Computed values

formula  symmetry  system  method  remark  result
interstitial Co in amorphous La<sub>2</sub>Hf<sub>2</sub>O<sub>7</sub>  -  mean over the most stable site of each cell  HSE06 on r2SCAN geometries  not checked against measurements; a learned potential made the glass; an electronic state is unsure  acceptor ionization energy (0/-) 4.54 eV
the reaction Al(N(CH3)2)(dmap)* → Al(dmap)* + N(CH3)2* on Al/Cu-terminated θ-CuAl2(101)  -  dmap: 1-dimethylamino-2-propoxide  optB88-vdW//rev-vdW-DF2  this method puts whole depositions too far uphill  reaction energy with each species adsorbed separately 0.11 eV
N2H4 adsorbed on Ir(211) precovered with 1.6 hfac per nm²  -  1.82 nm² cell, hfac: hexafluoroacetylacetonate  RPBE//rev-vdW-DF2  the same calculation in rev-vdW-DF2 missed its lab check on clean surfaces; the clean surface's cell may differ in width  adsorption energy relative to that on the clean surface (positive = destabilized) -0.70 eV
quartz (silicon(IV) oxide)  P3<sub>2</sub>21  hafnium–hafnium defect pair (HfSi–HfSi), charge -1, spin 1/2, about C1 symmetry, nucleus: Si with 4 O at 1.58 to 1.63 Å, 5.15 Å from the atom with the most spin  DD-PBE0 on HSE06 geometries  the isotropic part lacks core polarization  ²⁹Si Fermi contact term -9.49 MHz; axial component b of the ²⁹Si hyperfine tensor (A∥ = a + 2b) -0.77 MHz
rutile tin(IV) oxide  P4<sub>2</sub>/mnm  zinc–zinc defect pair (ZnSn–ZnSn), charge -3, spin 1/2, about Cs symmetry, nucleus: Sn with 6 O at 2.05 to 2.07 Å, 4.81 Å from the atom with the most spin, mean of 2 alike  HSE06 hybrid DFT  the isotropic part lacks core polarization  a<sub>iso</sub>(¹¹⁹Sn) 8.05 MHz; axial component b of the tin-119 hyperfine tensor (A∥ = A<sub>iso</sub> + 2b) -0.77 MHz
amorphous In-Ga-Zn oxide (In:Ga:Zn = 1:3:2)  -  Ga atom (with a share of the trapped electrons; neighbours O at 1.95, 1.95 and 1.98 Å; nearest metal Zn at 2.56 Å; 1.46 Å from the defect) at an O vacancy with one H 2.6 Å away (charge -1; as H on metal; the missing O was bonded to 1 Ga and 3 Zn; the metals nearest to the vacant site are Ga at 1.5 Å, Zn at 1.7 Å, Zn at 1.8 Å, Zn at 3.0 Å and Ga at 3.3 Å)  LAK ΔSCF on r2SCAN geometries  not checked against measurements; a learned potential made the glass; metals trap two of the electrons, and in HSE06 such forms are almost never as stable as charge +1; without the cell's charged background, about 0.2 eV higher per unit of positive charge  Ga 2p chemical shift in binding energy, referenced to the average of all Ga sites in the defect-free film -0.29 eV
(001)-oriented ferroelectric PbTiO<sub>3</sub> film (P4mm) sandwiched between short-circuited VN(001) electrodes  -  16 cation planes thick, ending in TiO2 below and PbO above, rock-salt VN strained to fit the film, abrupt single-domain model, polarized away from the top interface  r2SCAN+rVV10  not checked against measurements; the electrode is strained by up to 5.3%  mid-film strain along the film normal, referenced to bulk with identical in-plane lattice constants -0.4 %
monoclinic hafnium(IV) oxide  P2<sub>1</sub>/c  niobium–oxygen defect pair (Nb<sub>Hf</sub>–O<sub>i</sub>), charge -2, spin 1/2, about C1 symmetry, nucleus: Hf with 7 O at 2.03 to 2.33 Å, 3.41 Å from the atom with the most spin  DD-PBE0 on HSE06 geometries  -  spin-up minus spin-down electron count in the atom's Voronoi cell 0.003 electrons
4H-carborundum  -  phosphorus–vacancy defect pair (PC–VC), C_h–C_k site pair, M(q = +1) = 0 μ_B, M(q = 0) = 1 μ_B  HISS  one charge is never the lowest (negative U); such values missed their lab check  vertical emission energy for radiative capture of an electron by the defect in charge state +1 0.45 eV; vertical photoionization energy for electron emission from charge state 0 1.73 eV; vertical emission energy for radiative hole capture at charge state 0 1.95 eV; vertical photoionization energy for hole emission from charge state +1 3.23 eV
NiSi (nickel monosilicide)  Pnma  MnP prototype, b < a < c setting, uniaxial deformation normal to the (001) plane, in-plane lattice fixed  r2SCAN meta-GGA  -  minimum eigenvalue of the acoustic tensor at 6% tensile strain 28.8 GPa; minimum eigenvalue of the acoustic tensor at 9% tensile strain 23.8 GPa
BiSbTe<sub>3</sub>  P2/m  scandium replacing bismuth (ScBi), ordered alloy, chemical potentials referenced to the elemental phases  HSE06 hybrid DFT  an unsure finite-size correction; a hybrid suits this metal reservoir poorly; not checked against measurements  defect formation energy E^f for a mid-gap Fermi level -2.97 eV; stable charge state q at midgap E<sub>F</sub> 0.00 e; E<sub>f</sub>(q = 0, E<sub>F</sub> = E<sub>VBM</sub>) -2.97 eV
bixbyite diindium trioxide  Ia-3  osmium replacing indium (OsIn), charge +3, spin 1, on the In site with 6 O at a mean 2.19 Å, about C2 symmetry, nucleus: In with 6 O at 2.08 to 2.43 Å, 3.43 Å from the atom with the most spin, mean of 2 alike  r2SCAN on HSE06 geometries  the sign means little, as η is near 1  ¹¹⁵In nuclear quadrupole coupling constant -61.8 MHz
ZnTe (zinc telluride)  -  phosphorus replacing tellurium (PTe), BTE-RTA, T = 300 K, q = -1, n<sub>def</sub> = 1e20 cm⁻³, carrier-phonon scattering not included  r2SCAN + T-matrix and Boltzmann transport  this method missed its lab check on dopants that give free carriers; the defect's scattering is probably a little low  frequency below which phonons contribute 50% of κ<sub>L</sub> 0.93 THz; phonon mean free path ℓ at which the normalised accumulated κ is 50% 420 nm
ZrO<sub>2</sub>(-111) (monoclinic, hydroxylated, bridging OH at 4.5 nm⁻²)  -  surface Zr atom (bonded to 6 O, and to O of the adsorbate; 1.2 Å below the adsorbate-free surface's top heavy atom) beside adsorbed atomic O, adsorbate coverage of 0.75 per nm²  HSE06 ΔSCF on r2SCAN+rVV10 geometries  its lab check passed, but had no case like this; its calibration, in a metal, may not carry over; a bond of the surface opens; less sure for a transition metal in a compound  E<sub>B</sub>(Zr 3d5/2) (adsorbate-free surface E<sub>vac</sub> = 0, calibrated to one experimental line) 186.67 eV
overall reaction WO<sub>2</sub>Cl<sub>2</sub>(g) + 3 HCOOH(g) → W(s) + 3 CO<sub>2</sub>(g) + 2 HCl(g) + 2 H<sub>2</sub>O(g)  -  -  ωB97M-V with measured sublimation enthalpies  this method missed its lab check  ΔH<sub>rxn</sub>(298 K) -0.47 eV
F-43m CdTe containing 4.5×10²⁰ cm⁻³ of Cu_Cd defects (3.12% of Cd sites)  -  ordered doping with neutral centers, lattice parameters constrained to undoped r2SCAN+rVV10 values, excluding spin-orbit coupling  TASK on r2SCAN geometries  not checked against measurements; the mass is rough, as the band is strongly mixed  band velocity at E<sub>F</sub> normalised to the undoped value after correction for band folding by the dopant array 0.87
initially bare β-Si3N4(10-10), then modified (added HF: 0.8 per nm²)  -  recoil ejection of SiF from the surface, outward momentum normal to the surface imparted to the entire SiF moiety, attached via 3 Si–N bonds with its Si lying 1.58 Å beneath the topmost atom, 1.32 nm² simulation cell, 0 K  HSE06 on r2SCAN geometries  not checked against measurements  frozen-geometry removal energy E<sub>rem</sub> of neutral SiF 12.94 eV
MoP  P-6m2  K on Mo's site, rich limits set by the pure elements or spontaneous vacancies, ignoring other compounds  PBEsol on r2SCAN geometries  not checked against measurements  heat of solution of bulk potassium at the Mo-rich limit 5.41 eV; heat of solution of bulk potassium at the P-rich limit 3.89 eV
O vacancy near the interface of HfO<sub>2</sub>/SiO<sub>2</sub> on Si(110)  -  1.2 Å into the amorphous SiO2 from interface 1, the upper (110) face of Si against SiO2, at a site bonded to 2 Si, Fermi level at the VBM of Si, against O2 molecules  HISS  one site in one model; not converged with the cell's size; not checked against measurements  formation energy of the defect with charge q = +1 6.29 eV
amorphous Al2O3 with 7.2 OH per nm²  -  C atom (in a molecule with no bond to the surface; bonded to O and Ru; one of 3 alike) of intact adsorbed tricarbonyl(2,3-dimethylbutadiene)ruthenium, coverage 0.90 per nm²  HSE06 ΔSCF on r2SCAN+rVV10 geometries  its lab check passed, but had no case like this; one small patch, and a learned potential made the glass; the surface is metastable, as it has a lower form  E<sub>B</sub>(C 1s) (adsorbate-free surface E<sub>vac</sub> = 0, calibrated to one experimental line) 293.30 eV
amorphous mixed oxide of indium, gallium and zinc in the atomic proportions 4:1:1  -  O atom (bonded to 4 In; 3.94 Å from the defect) at an O vacancy holding two H (charge 0; as two H on metals; the missing O was bonded to 4 In; nearest metals In at 2.1 Å, In at 2.2 Å, In at 2.3 Å, In at 2.4 Å and Ga at 3.2 Å)  HSE06 on r2SCAN geometries  such values missed their lab check; a learned potential made the glass  ¹⁷O quadrupole coupling constant (C_Q) 1.77 MHz
Mo (molybdenum)  Im-3m  Cu–Cu solute pair (both atoms on Mo lattice sites), supercell of 108 sites, pair distance 4.44 Å, ideal sites 4.46 Å apart, 2 shared host neighbours  r2SCAN meta-GGA  -  excess relaxation volume of the pair over the two separated defects combined 0.1 Å³; largest displacement among the host lattice atoms 0.07 Å; Bader charge on Cu -0.38 e; minimum Cu-Mo distance 2.74 Å; Cu off-site displacement 0.01 Å
bare GaAs(110)  -  C atom (bonded to 3 H and Si; one of 2 alike) of intact adsorbed SiMe2(NMe2)2, coverage 0.74 per nm²  PBEsol ΔSCF on r2SCAN+rVV10 geometries  not checked against measurements  ΔE<sub>b</sub>(C 1s) vs. C bound to 3 H and one Si in gaseous (CH3)2Si[N(CH3)2]2 -0.06 eV
gaseous BBr3(SMe2)  -  name: tribromo(dimethyl sulfide)boron  binary-encounter-Bethe (BEB) theory on G0W0 levels//ωB97X-D3(BJ)  not checked against measurements  position of the maximum in the electron ionisation cross-section 63 eV